Q: What does r²SCAN give for RhInGa2 (Cmcm)?
A: The Rh 4d partial density of states at the Fermi level per eV per Rh atom is 0.31, the In 5s partial density of states at the Fermi level per eV per In atom is 0.072, the In 5p partial density of states at the Fermi level per eV per In atom is 0.14, the Ga 4s partial density of states at the Fermi level per eV per Ga atom is 0.034 and the Ga 4p partial density of states at the Fermi level per eV per Ga atom is 0.26.

Task: estimate the r²SCAN+rVV10 result for orthorhombic Cs2BaInBi2 (Pmc21, no. 26).
Answer: Ba 5d partial density of states at the Fermi level per eV per Ba atom 0.12, In 5s partial density of states at the Fermi level per eV per In atom 0.19, In 5p partial density of states at the Fermi level per eV per In atom 0.16, Bi 6s partial density of states at the Fermi level per eV per Bi atom 0.019 and Bi 6p partial density of states at the Fermi level per eV per Bi atom 0.18

Q: What does r²SCAN give for orthorhombic Y2NiAl2 (Immm, no. 71)?
A: The Y 4d partial density of states at the Fermi level per eV per Y atom is 1.06, the Ni 3d partial density of states at the Fermi level per eV per Ni atom is 0.61 and the Al 3p partial density of states at the Fermi level per eV per Al atom is 0.48.

Task: estimate the r²SCAN result for tetragonal BaAu2AlGe (P4/nmm, no. 129).
Answer: Ba 5d partial density of states at the Fermi level per eV per Ba atom 0.54, Au 5d partial density of states at the Fermi level per eV per Au atom 0.11, Al 3p partial density of states at the Fermi level per eV per Al atom 0.52, Ge 4s partial density of states at the Fermi level per eV per Ge atom 0.035 and Ge 4p partial density of states at the Fermi level per eV per Ge atom 0.62

Q: What does r²SCAN give for rhombohedral YbHfP2 (R-3m, no. 166)?
A: The Yb 5d partial density of states at the Fermi level per eV per Yb atom is 0.089, the Yb 4f partial density of states at the Fermi level per eV per Yb atom is 1.06, the Hf 5d partial density of states at the Fermi level per eV per Hf atom is 0.15 and the P 3p partial density of states at the Fermi level per eV per P atom is 0.12.

Q: What does r²SCAN+rVV10 give for monoclinic La4SnAsTe2 (P2/m, no. 10)?
A: The Te 5s partial density of states at the Fermi level per eV per Te atom is 0.002 and the Te 5p partial density of states at the Fermi level per eV per Te atom is 0.054.

Task: estimate the r²SCAN result for ScNi4In (F-43m).
Answer: Sc 3d partial density of states at the Fermi level per eV per Sc atom 0.33, Ni 3d partial density of states at the Fermi level per eV per Ni atom 0.78, In 5s partial density of states at the Fermi level per eV per In atom 0.055 and In 5p partial density of states at the Fermi level per eV per In atom 0.42

Q: What does r²SCAN give for cubic Hf4Ir7Ga6 (Im-3m, no. 229)?
A: The Hf 5d partial density of states at the Fermi level per eV per Hf atom is 0.60, the Ir 5d partial density of states at the Fermi level per eV per Ir atom is 1.01, the Ga 4s partial density of states at the Fermi level per eV per Ga atom is 0.010 and the Ga 4p partial density of states at the Fermi level per eV per Ga atom is 0.31.